Calculations on the aqueous cleavage of the Si-N bond of Si(NHSiH3)F2-NHSiH3 (a cluster model of silicon nitride) by HF with HCl (3 further explicit waters, etchant at 1 mol/L, its parts already together, associative path) with ωB97M-V/C-PCM//B3LYP-D4 (remark: this method missed its lab check; the change with temperature is unreliable; ωB97M-V's Si-N barriers are far below those from measured etch rates) yield a per-bond log10 TST rate (rate in s⁻¹) for 1 M preassociated etchant at T = 80 °C of 4.1.
With r2SCAN+rVV10//rev-vdW-DF2, we obtain for the reaction Ru(C6H6)(chd)* + O* → Ru(chd)* + cyclo[CH(O)CHCHCHCHCH]* on Ru(0001) precovered with 5.0 O per nm² (1.59 nm² cell, chd: 1,3-cyclohexadiene) (remark: the same calculation in rev-vdW-DF2 missed its lab check on clean surfaces' barriers; the clean surface's value is doubtful; only an estimate, as no saddle converged; the clean surface's cell may differ in width) a difference in gas-referenced transition-state energy between the covered and clean surfaces (covered − clean) of 0.65 eV.
With r2SCAN on HSE06 geometries, we obtain for an Y atom occupying a Hf lattice site paired with an Y atom occupying a Hf lattice site in monoclinic hafnium oxide (charge -1, spin 1/2, about C1 symmetry, nucleus: Hf with 7 O at 2.04 to 2.26 Å, 3.89 Å from the atom with the most spin) (remark: a lower, rearranged state exists; the isotropic part lacks core polarization) an isotropic component of the ¹⁷⁷Hf hyperfine tensor of -4.09 MHz and a dipolar ¹⁷⁷Hf hyperfine coupling constant T (A∥ = a_iso + 2T) of -0.08 MHz.
With HSE06, we obtain for Mn on Ga's site next to interstitial F in wurtzite GaN (space group P63mc) (charge -1, spin 2, about Cs symmetry, nucleus: N with 1 Mn at 1.95 Å and 3 Ga at 1.95 to 1.96 Å, 1.95 Å from the atom with the most spin) an atomic p spin population ρp (PAW sphere) of -0.027 electrons.
Calculations on the band of the N-H stretch of hydrogen-bonded NH bonded to Hf and Si (one mode per cell) at the reacting site after the step N-H* + HfCl4 → N-HfCl3* + HCl on β-Si3N4(10-10) surface terminated with 4.5 NH2 and 4.5 NH per nm² (cell area 1.3 nm²) with PBEsol (remark: not checked against measurements; the product may have lower forms) yield a per-cell infrared absorption intensity for light polarized normal to the surface of 1.2 km/mol.
With r2SCAN+rVV10//rev-vdW-DF2, we obtain for the reaction CH3C* + O* → CH2C* + OH* on Rh(100) (remark: the same calculation in rev-vdW-DF2 missed its lab check) an Ea relative to separately adsorbed reactants of 1.38 eV.
With PBEsol, we obtain for perovskite BaTiO3 with 4 Ba replaced by Sr and 4 Ti by Hf in a supercell of 8 formula units (single quasirandom supercell with P1 symmetry at zero stress, pseudocubic axes a, b, c from shortest to longest) (remark: the same calculation in PBEsol on the r2SCAN+rVV10 structure missed its lab check) an ε∞ along a of 5.18, an ε∞ (E ∥ b) of 5.16 and an optical permittivity ε∞ along c of 5.18.
Calculations on a free-standing [0001] NW (diameter 0.74 nm) of Re (rhenium) (space group No. 194) (longitudinal transport at 300 K, 13 atoms per period) with r2SCAN (remark: not checked against measurements; magnetic here, unlike the bulk, perhaps spuriously) yield a ballistic conductance Gb with EF shifted by -0.2 eV of 2.87 G₀, a ballistic conductance Gb with EF shifted by -0.1 eV of 4.12 G₀, a ballistic conductance Gb with EF shifted by +0.1 eV of 3.58 G₀ and a ballistic conductance Gb with EF shifted by +0.2 eV of 5.22 G₀.
With rev-vdW-DF2, we obtain for Al(CH3CH(CH2)CH3) adsorbed on Al/Ru-terminated RuAl(110) a q_Bader(ads) of 1.03 e, a ΔΦ upon adsorption (1 adsorbate per 1.01 nm²) of -0.39 eV and a highest harmonic vibrational frequency of the adsorbate of 3001 cm^-1.
With LDA, we obtain for Gd-doped tetragonal (P42/nmc) Hf0.5Zr0.5O2 with Gd on 12.5% of cation sites and compensating vacancies on 3.12% of O sites (polar-phase (111) in-plane lattice, ε∥ = 0%, this phase in its lowest-energy epitaxial orientation, single quasirandom Hf14Zr14Gd4O62 supercell) (remark: the same calculation in r2SCAN+rVV10 missed its lab check; the tetragonal cell is distorted, and is tetragonal only on average; nearer to cubic than to tetragonal) an energy referenced to the polar Pca21 film of -35.8 meV per formula unit.
Calculations on the band of the wag of BH2 bonded to Si (one mode per cell) at the reacting site after the step BH3(g) → BH2* + H* (at two bonded surface atoms (bare Si and bare Si)) on otherwise H-saturated Si(110) surface (cell area 1.3 nm²) with r2SCAN+rVV10 (remark: not checked against measurements; the product may have lower forms) yield a per-cell infrared absorption intensity for light polarized normal to the surface of 1.7 km/mol.
Calculations on a B atom occupying a P lattice site in AlInP2 (space group No. 115) with DD-RSH-CAM yield a nearest-neighbor B-Al distance (charge state 0) of 2.14 angstrom, an off-center distance of the B dopant, charge state 0 of 0.23 angstrom, a nearest-neighbor B-Al distance (charge state -1) of 2.12 angstrom, an off-center distance of the B dopant, charge state -1 of 0.12 angstrom, a nearest-neighbor B-Al distance (charge state -2) of 2.09 angstrom and an off-center distance of the B dopant, charge state -2 of 0.03 angstrom.